Relaxed structures from a DFT study of these cases:
- an O vacancy with added H near the interface of SiO2 on the polar faces of 4H-SiC (model 3)
- an O vacancy near the interface of SiO2 on the polar faces of 4H-SiC (model 3)

They can include metastable forms and reference structures, such as a clean host or a free molecule. Learned potentials proposed many of the starting structures, and made any amorphous part.

A periodic cell (C91H9O61Si119, net moment 1 μB), relaxed in r2SCAN:
280
Lattice="11.0972 0 0 -0.4268 11.089 0 -0.2774 0.1456 26.3739" pbc="T T T"
C 4.124 4.502 0.601
C 3.272 7.49 0.582
C 0.037 0.058 0.74
C 8.031 0.793 0.663
C 5.03 1.531 0.692
C 1.96 2.19 0.744
C 10.13 3.018 0.721
C 7.136 3.77 0.668
C 1.155 5.226 0.737
C 5.507 9.649 0.667
C 9.298 5.973 0.784
C 6.312 6.714 0.751
C 0.333 8.178 0.784
C 8.509 8.988 0.814
C 2.415 10.415 0.833
Si 3.717 2.757 1.23
Si 9.772 1.269 1.268
Si 6.738 2.033 1.304
Si 0.727 3.503 1.33
Si 8.85 4.248 1.315
Si 5.851 4.987 1.299
Si 2.865 5.744 1.261
Si 8.029 7.209 1.337
Si 5.012 7.946 1.294
Si 4.189 10.89 1.276
Si -0.104 6.461 1.361
Si 2.028 8.663 1.369
Si 10.229 9.451 1.4
Si 7.173 10.189 1.363
Si 1.625 0.55 1.613
C 9.732 1.281 3.193
C 6.73 2.027 3.193
C 3.725 2.766 3.159
C 0.75 3.503 3.223
C 8.857 4.242 3.209
C 5.862 4.985 3.188
C 2.887 5.735 3.172
C -0.095 6.464 3.244
C 8.018 7.221 3.223
C 5.012 7.946 3.191
C 7.167 10.169 3.234
C 4.172 10.894 3.191
C 2.042 8.671 3.254
C 10.179 9.431 3.276
C 1.617 0.549 3.403
Si 6.304 0.304 3.845
Si 8.442 2.514 3.833
Si 5.44 3.261 3.817
Si 2.461 4.005 3.825
Si 7.58 5.48 3.834
Si 4.587 6.22 3.827
Si 6.726 8.438 3.844
Si 3.348 1.053 3.881
Si 0.313 1.798 3.902
Si 10.568 4.74 3.856
Si 1.613 6.949 3.866
Si 9.729 7.701 3.873
Si 3.746 9.175 3.856
Si 0.77 9.891 3.939
Si 8.882 10.659 3.868
C 6.306 0.301 5.739
C 8.442 2.517 5.733
C 5.448 3.261 5.719
C 2.468 4.004 5.73
C 7.583 5.48 5.73
C 4.593 6.222 5.725
C 6.728 8.435 5.739
C 3.336 1.051 5.767
C 0.325 1.792 5.782
C 10.577 4.743 5.75
C 1.617 6.956 5.759
C 9.725 7.7 5.763
C 3.747 9.181 5.752
C 0.767 9.907 5.812
C 8.874 10.654 5.76
Si 1.618 0.559 6.402
Si 9.718 1.29 6.386
Si 6.73 2.027 6.355
Si 3.748 2.778 6.373
Si 0.762 3.517 6.386
Si 8.869 4.247 6.359
Si 5.872 4.988 6.351
Si 2.894 5.725 6.372
Si -0.091 6.469 6.385
Si 8.014 7.205 6.366
Si 5.021 7.943 6.369
Si 2.048 8.676 6.405
Si 10.148 9.421 6.407
Si 7.162 10.157 6.372
Si 4.178 10.901 6.385
C 6.731 2.024 8.238
C 8.877 4.251 8.24
C 5.87 4.989 8.238
C 8.021 7.208 8.248
C 1.617 0.56 8.294
C 9.725 1.286 8.262
C 3.743 2.775 8.258
C 0.768 3.517 8.277
C 2.891 5.728 8.261
C -0.085 6.479 8.274
C 5.019 7.941 8.257
C 2.046 8.682 8.295
C 10.152 9.426 8.294
C 7.165 10.152 8.261
C 4.173 10.901 8.27
Si 7.163 3.756 8.848
Si -0.095 0.064 8.928
Si 8.02 0.794 8.885
Si 5.02 1.545 8.889
Si 2.048 2.287 8.925
Si 10.15 3.009 8.888
Si 4.16 4.494 8.893
Si 1.189 5.244 8.91
Si 9.304 5.981 8.884
Si 6.316 6.718 8.868
Si 3.317 7.442 8.915
Si 0.337 8.202 8.932
Si 8.449 8.923 8.915
Si 5.455 9.666 8.889
Si 2.468 10.411 8.919
C 7.164 3.761 10.71
C 6.323 6.723 10.744
C -0.096 0.07 10.83
C 8.021 0.787 10.764
C 5.015 1.545 10.779
C 2.05 2.293 10.837
C 10.148 3 10.768
C 4.148 4.496 10.787
C 1.183 5.249 10.807
C 9.319 5.985 10.768
C 3.312 7.435 10.826
C 0.346 8.218 10.847
C 8.459 8.914 10.824
C 5.454 9.661 10.774
C 2.467 10.414 10.822
Si 6.745 2.041 11.346
Si 8.872 4.248 11.347
Si 5.88 4.993 11.314
Si 1.609 0.569 11.447
Si 0.734 3.522 11.416
Si -0.084 6.488 11.441
Si 8.028 7.169 11.435
Si 5.036 7.929 11.389
Si 7.168 10.156 11.396
Si 4.187 10.903 11.402
Si 9.7 1.298 11.469
Si 3.768 2.784 11.481
Si 2.875 5.708 11.475
Si 2.064 8.692 11.463
Si 10.151 9.447 11.481
C 5.853 5.01 13.12
C 6.741 2.029 13.163
C 8.889 4.275 13.164
C 0.704 3.551 13.283
C -0.061 6.517 13.344
C 5.038 7.902 13.264
C 7.154 10.132 13.271
C 4.205 10.895 13.291
C 1.623 0.592 13.369
C 9.666 1.296 13.376
C 3.787 2.792 13.449
C 8.028 7.138 13.352
C 2.1 8.708 13.416
C 2.864 5.694 13.457
C 10.155 9.463 13.452
Si 6.344 0.36 13.791
Si 6.753 8.377 13.841
Si 3.385 1.039 13.917
Si 5.658 3.344 13.946
Si 10.498 4.798 13.851
Si 7.519 5.292 13.922
Si 4.642 6.159 13.863
Si 0.803 9.96 13.896
Si 0.251 1.843 13.956
Si 8.317 2.685 14.036
Si 2.382 3.921 14.031
Si 1.625 6.987 14.026
Si 9.712 7.69 13.99
Si 3.879 9.174 13.964
Si 8.793 10.688 13.992
C 7.086 3.858 15.163
O 6.433 0.519 15.419
O 10.224 5.03 15.469
O 4.839 6.007 15.481
H 9.72 7.698 15.475
O 6.704 8.277 15.469
O 3.422 0.828 15.56
O 4.207 9.141 15.618
O 8.488 10.682 15.644
O 1.997 3.589 15.65
O 1.621 7.23 15.715
O 1.111 10.033 15.733
H 1.286 9.114 16.044
Si 0.779 2.526 16.138
H 7.134 3.816 16.244
Si 5.559 8.758 16.502
Si 7.13 11.103 16.461
Si 2.409 0.197 16.607
Si 10.471 4.808 17.038
O 1.347 1.296 17.067
Si 4.725 6.072 17.074
O -0.276 3.232 17.174
Si 1.804 6.642 17.239
O 6.32 9.95 17.3
O 7.926 1.195 17.482
O 3.187 5.894 17.476
O 5.226 7.552 17.529
O 0.674 5.584 17.568
O 5.493 4.879 17.823
O 2.662 10.593 17.857
O 9.331 5.457 17.994
O 1.703 7.813 18.358
Si 7.598 1.67 18.966
O 7.01 3.174 19.015
Si 5.691 4.087 19.213
Si 9.593 6.194 19.436
O 10.464 7.584 19.443
Si 2.538 10.514 19.48
O 4.436 3.136 19.618
O 6.529 0.673 19.69
Si 0.862 8.165 19.718
O 8.984 1.636 19.806
O 1.12 9.78 19.836
O 3.801 9.594 19.915
O 8.133 6.59 19.984
O 3.01 0.921 20.103
O 10.387 5.095 20.343
O 5.924 5.18 20.383
O 5.862 7.842 20.499
Si 3.827 2.166 20.776
Si 6.741 6.514 20.791
Si 4.766 8.909 21.032
O 1.352 7.576 21.153
Si 6.271 0.582 21.299
Si 9.035 1.685 21.414
O 5.01 1.517 21.671
O 5.569 10.137 21.737
O 2.912 3.036 21.772
Si 10.34 4.472 21.835
O 9.389 3.173 21.896
O 10.119 0.648 22.002
O 7.588 1.21 21.998
O 3.798 8.112 22.039
O 2.788 5.679 22.1
Si 2.458 7.254 22.301
O 7.098 6.384 22.368
O 0.683 4.13 22.456
Si 2.286 4.24 22.643
O 9.643 5.586 22.753
O 8.74 9.632 23.255
Si 8.253 5.998 23.424
Si 9.5 11.052 23.448
O 2.005 7.595 23.855
O -0.125 11.021 24.11
O 2.704 4.181 24.22
O 8.658 7.275 24.307
Si 8.053 8.74 24.421
O 9.027 0.833 24.459
O 7.785 4.896 24.479
O 6.446 8.618 24.514
O 5.285 4.148 24.6
O 7.13 2.428 24.657
O 4.068 6.409 24.747
O 3.956 9.113 24.674
O 5.958 11.102 24.656
Si 3.162 7.736 25.048
Si 3.919 4.827 25.11
Si 7.589 0.993 25.186
Si 6.761 3.879 25.19
Si 5.381 9.676 25.187
Si 0.824 0.395 25.56
O 1.366 1.969 25.696
O 8.539 9.439 25.786
O 1.748 10.55 25.78
H 4.759 1.66 25.966
H 9.886 3.188 25.996
H 0.824 5.366 26.012
H 6.054 6.857 26.03
H 9.056 6.132 26.069
H 0.055 8.336 26.06

A periodic cell (C91H9O61Si119, charge +3), relaxed in HSE06:
280
Lattice="11.0972 0 0 -0.4268 11.089 0 -0.2774 0.1456 26.3739" pbc="T T T"
C 4.131 4.505 0.615
C 3.283 7.496 0.603
C 8.041 0.798 0.678
C 5.039 1.539 0.711
C 10.139 3.027 0.74
C 7.147 3.776 0.683
C 5.513 9.655 0.686
C 0.047 0.068 0.759
C 1.966 2.196 0.757
C 1.164 5.235 0.757
C 9.305 5.984 0.801
C 6.32 6.723 0.772
C 0.344 8.188 0.804
C 8.52 8.989 0.824
C 2.422 10.426 0.844
Si 3.723 2.762 1.243
Si 9.781 1.278 1.278
Si 6.748 2.039 1.312
Si 0.737 3.511 1.343
Si 8.859 4.258 1.324
Si 5.859 4.993 1.306
Si 2.875 5.752 1.272
Si 5.02 7.954 1.309
Si 4.196 10.898 1.287
Si -0.095 6.472 1.373
Si 8.037 7.218 1.357
Si 2.038 8.674 1.381
Si 10.238 9.461 1.412
Si 7.183 10.194 1.369
Si 1.635 0.559 1.63
C 9.74 1.293 3.208
C 6.74 2.038 3.207
C 3.734 2.778 3.175
C 0.759 3.516 3.241
C 8.866 4.255 3.224
C 5.87 4.996 3.201
C 2.897 5.747 3.187
C 8.026 7.233 3.243
C 5.02 7.958 3.209
C 7.176 10.179 3.247
C 4.18 10.905 3.207
C -0.086 6.477 3.261
C 2.052 8.684 3.271
C 10.187 9.444 3.294
C 1.626 0.561 3.424
Si 6.313 0.316 3.844
Si 8.451 2.527 3.832
Si 5.449 3.273 3.816
Si 2.471 4.019 3.826
Si 7.587 5.492 3.834
Si 4.596 6.233 3.829
Si 6.734 8.45 3.847
Si 3.358 1.066 3.884
Si 0.322 1.811 3.903
Si 10.577 4.754 3.856
Si 1.623 6.962 3.867
Si 9.737 7.714 3.876
Si 3.755 9.188 3.859
Si 0.779 9.904 3.943
Si 8.89 10.671 3.868
C 6.315 0.316 5.748
C 8.451 2.533 5.74
C 5.458 3.277 5.726
C 2.478 4.023 5.74
C 7.592 5.497 5.739
C 4.602 6.239 5.735
C 6.735 8.451 5.75
C 3.345 1.067 5.78
C 0.335 1.809 5.794
C 10.586 4.762 5.76
C 1.626 6.973 5.769
C 9.733 7.717 5.775
C 3.755 9.196 5.763
C 0.775 9.923 5.825
C 8.882 10.67 5.771
Si 6.739 2.043 6.34
Si 8.877 4.266 6.343
Si 5.881 5.007 6.338
Si 1.628 0.575 6.39
Si 9.726 1.307 6.37
Si 3.759 2.796 6.358
Si 0.773 3.537 6.369
Si 2.904 5.745 6.363
Si -0.08 6.488 6.374
Si 8.021 7.223 6.355
Si 5.029 7.959 6.363
Si 2.057 8.692 6.397
Si 10.157 9.438 6.398
Si 7.169 10.172 6.362
Si 4.187 10.915 6.375
C 6.74 2.043 8.24
C 8.887 4.274 8.241
C 5.88 5.013 8.238
C 1.625 0.579 8.308
C 9.733 1.307 8.264
C 3.754 2.798 8.256
C 0.779 3.54 8.277
C 2.901 5.754 8.271
C -0.074 6.503 8.281
C 8.028 7.23 8.252
C 5.026 7.962 8.268
C 2.054 8.703 8.303
C 10.16 9.448 8.306
C 7.173 10.169 8.268
C 4.18 10.916 8.275
Si 10.162 3.033 8.849
Si 7.17 3.78 8.821
Si -0.092 0.086 8.902
Si 8.027 0.81 8.852
Si 5.025 1.56 8.86
Si 2.061 2.312 8.891
Si 4.173 4.519 8.869
Si 1.199 5.269 8.887
Si 9.312 6.008 8.859
Si 6.323 6.741 8.855
Si 3.325 7.47 8.908
Si 0.349 8.227 8.921
Si 8.456 8.942 8.902
Si 5.462 9.684 8.88
Si 2.479 10.424 8.903
C 7.174 3.784 10.696
C 6.331 6.751 10.745
C -0.094 0.101 10.845
C 8.025 0.801 10.755
C 5.017 1.559 10.76
C 2.066 2.324 10.829
C 10.165 3.027 10.754
C 4.162 4.524 10.775
C 1.195 5.279 10.811
C 9.331 6.015 10.754
C 3.315 7.473 10.842
C 8.468 8.936 10.832
C 5.462 9.684 10.783
C 2.478 10.429 10.836
C 0.354 8.252 10.86
Si 6.741 2.058 11.279
Si 8.884 4.284 11.281
Si 5.891 5.022 11.286
Si 1.634 0.591 11.371
Si 9.69 1.331 11.38
Si 3.796 2.813 11.431
Si 0.756 3.557 11.352
Si 2.897 5.745 11.446
Si -0.078 6.521 11.416
Si 8.035 7.19 11.415
Si 5.043 7.954 11.388
Si 7.173 10.167 11.384
Si 4.2 10.922 11.395
Si 2.062 8.716 11.486
Si 10.154 9.466 11.47
C 6.744 2.032 13.1
C 8.912 4.29 13.112
C 5.871 5.032 13.109
C 1.635 0.632 13.339
C 0.727 3.575 13.329
C -0.053 6.543 13.324
C 5.04 7.925 13.275
C 7.162 10.15 13.27
C 4.209 10.918 13.304
C 3.829 2.82 13.418
C 2.887 5.732 13.413
C 8.042 7.147 13.353
C 9.644 1.358 13.47
C 2.083 8.745 13.536
C 10.153 9.506 13.461
Si 0.279 1.842 13.579
Si 6.353 0.372 13.787
Si 10.496 4.85 13.818
Si 6.757 8.387 13.841
Si 3.408 1.08 13.898
Si 8.284 2.721 13.877
Si 5.682 3.351 13.87
Si 2.465 3.982 13.945
Si 7.547 5.318 13.861
Si 4.659 6.182 13.86
Si 0.778 10.02 13.937
Si 9.722 7.716 13.985
Si 3.887 9.195 14.005
Si 8.779 10.686 14.017
Si 1.622 6.974 14.054
C 7.183 3.795 15.102
O 6.496 0.582 15.403
O 10.178 5.127 15.435
O 3.379 0.912 15.538
O 4.852 5.945 15.476
H 9.745 7.737 15.469
O 6.736 8.271 15.464
O 2.181 3.725 15.583
O 4.249 9.153 15.637
O 1.557 6.917 15.744
O 8.51 10.694 15.66
O 0.82 10.565 15.832
H 7.148 3.788 16.187
H 0.173 10.106 16.388
Si 5.595 8.746 16.506
Si 7.142 11.12 16.48
Si 2.406 0.494 16.706
Si 1.255 3.278 16.798
O 10.719 3.126 16.859
Si 10.368 4.729 16.953
Si 4.803 6.029 17.078
Si 1.834 6.408 17.248
O 1.744 1.848 17.338
O 6.336 9.955 17.283
O 0.948 4.926 17.429
O 7.952 1.21 17.486
O 3.272 5.835 17.537
O 5.278 7.516 17.504
O 5.553 4.815 17.8
O 2.566 10.688 17.854
O 9.528 5.577 17.975
O 1.412 7.4 18.411
Si 7.618 1.646 18.994
O 7.021 3.148 19.038
Si 5.673 4.021 19.22
O 4.408 3.048 19.547
Si 9.553 6.185 19.53
Si 2.528 10.466 19.483
O 10.319 7.616 19.616
O 6.547 0.637 19.668
O 1.133 9.645 19.714
O 9.013 1.61 19.807
Si 0.776 8.058 19.792
O 3.799 9.534 19.83
O 8.027 6.427 19.906
O 2.977 0.849 20.154
O 10.374 5.045 20.332
O 5.819 5.12 20.386
O 5.821 7.775 20.491
Si 3.816 2.122 20.773
Si 6.671 6.435 20.799
Si 4.742 8.872 21.002
O 1.301 7.537 21.213
Si 6.278 0.549 21.281
Si 9.053 1.642 21.427
O 5.024 1.497 21.633
O 2.922 3.04 21.733
O 5.546 10.104 21.679
O 9.409 3.133 21.89
Si 10.347 4.433 21.854
O 10.127 0.606 22.011
O 7.592 1.176 21.97
O 3.742 8.129 22.005
O 2.788 5.674 22.108
O 7.094 6.316 22.346
Si 2.444 7.238 22.343
O 0.701 4.114 22.44
Si 2.304 4.226 22.647
O 9.633 5.566 22.721
O 8.771 9.612 23.283
Si 8.25 5.968 23.421
Si 9.514 11.037 23.476
O 2.011 7.592 23.884
O -0.112 11.044 24.132
O 2.733 4.157 24.212
O 8.644 7.254 24.281
Si 8.066 8.725 24.439
O 9.02 0.821 24.461
O 7.808 4.867 24.479
O 6.461 8.622 24.535
O 5.301 4.159 24.616
O 7.124 2.418 24.673
O 3.972 9.101 24.688
O 5.961 11.098 24.674
O 4.06 6.401 24.761
Si 3.929 4.82 25.121
Si 3.174 7.734 25.074
Si 7.59 0.988 25.199
Si 6.771 3.873 25.203
Si 5.391 9.672 25.205
Si 0.838 0.41 25.581
O 1.377 1.98 25.732
O 8.561 9.399 25.811
O 1.758 10.567 25.811
H 4.767 1.666 25.987
H 9.898 3.197 26.017
H 0.832 5.374 26.033
H 9.057 6.15 26.085
H 6.061 6.873 26.051
H 0.066 8.347 26.081

A periodic cell (C91H9O61Si119, charge +1), relaxed in HSE06:
280
Lattice="11.0972 0 0 -0.4268 11.089 0 -0.2774 0.1456 26.3739" pbc="T T T"
C 4.115 4.495 0.61
C 3.27 7.485 0.596
C 8.029 0.789 0.681
C 5.026 1.527 0.711
C 10.127 3.014 0.741
C 7.132 3.766 0.683
C 5.503 9.646 0.688
C 0.035 0.056 0.758
C 1.953 2.183 0.757
C 1.15 5.222 0.755
C 9.293 5.97 0.801
C 6.308 6.711 0.77
C 0.331 8.174 0.802
C 8.509 8.98 0.824
C 2.408 10.414 0.841
Si 3.71 2.752 1.244
Si 9.769 1.265 1.283
Si 6.735 2.029 1.315
Si 0.724 3.498 1.347
Si 8.845 4.245 1.327
Si 5.843 4.982 1.307
Si 2.862 5.741 1.271
Si 5.007 7.942 1.308
Si 4.184 10.886 1.289
Si -0.108 6.458 1.375
Si 8.025 7.206 1.356
Si 2.026 8.66 1.38
Si 10.226 9.448 1.414
Si 7.172 10.183 1.373
Si 1.623 0.545 1.63
C 9.728 1.277 3.208
C 6.727 2.023 3.206
C 3.721 2.762 3.172
C 0.746 3.5 3.239
C 8.853 4.238 3.223
C 5.857 4.981 3.199
C 2.884 5.732 3.184
C 8.014 7.217 3.24
C 5.007 7.943 3.205
C 7.165 10.164 3.247
C 4.167 10.889 3.205
C -0.099 6.461 3.259
C 2.039 8.668 3.267
C 10.176 9.428 3.292
C 1.613 0.545 3.421
Si 6.3 0.299 3.848
Si 8.438 2.511 3.838
Si 5.436 3.257 3.82
Si 2.458 4.003 3.83
Si 7.574 5.476 3.838
Si 4.583 6.217 3.832
Si 6.721 8.434 3.85
Si 3.344 1.05 3.888
Si 0.31 1.795 3.909
Si 10.564 4.738 3.862
Si 1.61 6.946 3.871
Si 9.725 7.698 3.881
Si 3.742 9.171 3.863
Si 0.767 9.887 3.947
Si 8.878 10.654 3.874
C 6.302 0.296 5.745
C 8.439 2.513 5.739
C 5.445 3.257 5.723
C 2.465 4.002 5.736
C 7.579 5.477 5.736
C 4.589 6.219 5.731
C 6.723 8.431 5.746
C 3.331 1.047 5.777
C 0.322 1.79 5.791
C 10.574 4.742 5.758
C 1.614 6.953 5.766
C 9.722 7.698 5.773
C 3.742 9.176 5.76
C 0.763 9.903 5.823
C 8.87 10.65 5.769
Si 6.726 2.023 6.347
Si 5.868 4.986 6.344
Si 1.614 0.555 6.402
Si 9.715 1.286 6.38
Si 3.744 2.776 6.366
Si 0.76 3.517 6.381
Si 8.866 4.245 6.352
Si 2.89 5.723 6.37
Si -0.093 6.468 6.383
Si 8.009 7.203 6.362
Si 5.016 7.939 6.368
Si 2.045 8.672 6.407
Si 10.145 9.418 6.409
Si 7.158 10.152 6.368
Si 4.174 10.896 6.381
C 6.726 2.019 8.236
C 8.876 4.25 8.238
C 5.866 4.988 8.235
C 8.017 7.206 8.248
C 1.61 0.557 8.303
C 9.721 1.283 8.261
C 3.739 2.774 8.252
C 0.766 3.516 8.276
C 2.888 5.727 8.266
C -0.085 6.479 8.278
C 5.014 7.937 8.26
C 2.041 8.678 8.3
C 10.149 9.424 8.304
C 7.161 10.145 8.262
C 4.167 10.894 8.268
Si 7.159 3.756 8.826
Si 10.993 0.062 8.924
Si 8.015 0.786 8.861
Si 5.009 1.538 8.867
Si 2.047 2.286 8.91
Si 10.15 3.006 8.865
Si 4.157 4.492 8.88
Si 1.186 5.244 8.902
Si 9.303 5.983 8.869
Si 6.312 6.715 8.859
Si 3.312 7.441 8.915
Si 0.335 8.201 8.936
Si 8.446 8.918 8.912
Si 5.45 9.66 8.881
Si 2.463 10.404 8.913
C 8.014 0.775 10.744
C 7.164 3.758 10.692
C 6.321 6.72 10.739
C -0.109 0.073 10.847
C 5.001 1.537 10.756
C 2.051 2.294 10.829
C 10.153 2.998 10.753
C 4.148 4.492 10.778
C 1.182 5.249 10.809
C 9.321 5.989 10.755
C 3.305 7.437 10.829
C 8.458 8.909 10.828
C 5.449 9.656 10.771
C 2.462 10.409 10.818
C 0.342 8.219 10.857
Si 6.728 2.029 11.276
Si 8.879 4.255 11.29
Si 5.878 4.991 11.291
Si 1.615 0.563 11.419
Si 9.676 1.303 11.421
Si 0.743 3.526 11.385
Si -0.085 6.49 11.44
Si 8.026 7.163 11.422
Si 5.03 7.923 11.382
Si 7.162 10.141 11.381
Si 4.181 10.895 11.389
Si 3.772 2.783 11.456
Si 2.879 5.709 11.463
Si 2.056 8.695 11.485
Si 10.149 9.439 11.499
C 6.726 2.006 13.088
C 8.907 4.266 13.113
C 5.859 4.997 13.106
C 1.621 0.593 13.332
C 0.714 3.54 13.294
C 5.035 7.891 13.257
C 7.152 10.122 13.258
C 4.201 10.89 13.28
C 9.63 1.325 13.411
C 3.806 2.787 13.448
C 2.871 5.687 13.434
C -0.059 6.506 13.352
C 8.031 7.115 13.35
C 2.09 8.721 13.428
C 10.155 9.468 13.459
Si 0.279 1.812 13.735
Si 6.338 0.343 13.771
Si 6.748 8.361 13.832
Si 3.383 1.029 13.92
Si 8.277 2.684 13.859
Si 5.662 3.317 13.876
Si 10.502 4.798 13.85
Si 7.537 5.282 13.86
Si 4.646 6.15 13.855
Si 2.413 3.93 14
Si 1.641 6.996 14.034
Si 9.715 7.691 13.995
Si 3.867 9.164 13.961
Si 0.803 9.973 14.037
Si 8.783 10.658 14.003
C 7.169 3.756 15.093
H 0.158 1.901 15.345
O 6.47 0.568 15.384
O 3.396 0.841 15.547
O 10.201 4.899 15.475
O 4.877 5.943 15.462
H 9.708 7.667 15.477
O 6.721 8.267 15.455
O 2.032 3.599 15.64
O 4.235 9.142 15.594
O 8.481 10.697 15.638
O 1.689 7.148 15.68
O 0.983 10.212 15.681
H 7.162 3.756 16.177
Si 1 2.662 16.456
Si 5.567 8.747 16.483
Si 7.123 11.11 16.456
Si 2.368 0.115 16.557
Si 10.48 4.877 17.059
Si 4.739 6.05 17.06
O 1.506 1.359 17.194
Si 1.845 6.696 17.23
O -0.182 3.314 17.309
O 6.311 9.955 17.266
O 7.931 1.202 17.465
O 0.683 5.656 17.524
O 3.204 5.886 17.46
O 5.243 7.532 17.492
O 5.518 4.853 17.785
O 2.669 10.556 17.813
O 9.336 5.518 17.991
O 1.761 7.801 18.398
Si 7.612 1.663 18.962
O 7.036 3.17 18.995
Si 5.72 4.087 19.195
Si 9.6 6.253 19.448
O 10.489 7.62 19.431
Si 2.558 10.525 19.434
O 4.459 3.152 19.596
O 6.538 0.673 19.67
Si 0.89 8.19 19.724
O 9.002 1.606 19.785
O 1.144 9.801 19.823
O 3.82 9.616 19.898
O 3.032 0.941 20.045
O 8.142 6.656 19.976
O 10.374 5.135 20.339
O 5.962 5.199 20.335
O 5.852 7.848 20.502
Si 3.835 2.176 20.745
Si 6.75 6.537 20.782
Si 4.764 8.928 21.026
O 1.348 7.606 21.168
Si 6.276 0.592 21.28
Si 9.051 1.67 21.396
O 5.013 1.524 21.64
O 2.925 3.06 21.732
O 5.58 10.15 21.721
O 9.429 3.159 21.842
Si 10.349 4.476 21.82
O 10.11 0.628 22.01
O 7.591 1.232 21.967
O 3.79 8.146 22.033
O 2.797 5.704 22.094
Si 2.462 7.276 22.304
O 0.701 4.149 22.418
O 7.108 6.37 22.351
Si 2.301 4.256 22.618
O 9.633 5.548 22.767
O 8.761 9.619 23.282
Si 8.246 5.984 23.423
Si 9.5 11.048 23.463
O 2.02 7.599 23.863
O -0.128 11.044 24.128
O 2.711 4.182 24.196
O 8.653 7.261 24.3
Si 8.065 8.729 24.439
O 9.013 0.817 24.47
O 7.758 4.899 24.485
O 6.459 8.626 24.54
O 5.274 4.127 24.622
O 7.135 2.425 24.677
O 3.967 9.102 24.697
O 5.95 11.103 24.684
O 4.067 6.397 24.767
Si 3.91 4.815 25.113
Si 3.169 7.728 25.059
Si 7.584 0.988 25.203
Si 6.754 3.874 25.203
Si 5.386 9.672 25.208
Si 0.822 0.401 25.579
O 1.363 1.971 25.732
O 8.552 9.405 25.813
O 1.742 10.559 25.808
H 4.756 1.655 25.987
H 9.885 3.182 26.017
H 0.818 5.359 26.032
H 6.049 6.859 26.05
H 9.045 6.135 26.086
H 0.052 8.332 26.079
